InGaZnO4 (amorphous, quench rate = 3 K/ps), Ga atom (bonded to 4 O; 2.86 Å from the defect) at an O vacancy (charge 0; the missing O was bonded to 1 Ga and 2 Zn; nearest metals Ga at 1.4 Å, Zn at 1.8 Å, Zn at 1.9 Å, Ga at 2.9 Å and Ga at 3.0 Å) | HSE06 on r2SCAN geometries (remark: such values missed their lab check; a learned potential made the glass) | quadrupole coupling C_Q of ⁷¹Ga -13.9 MHz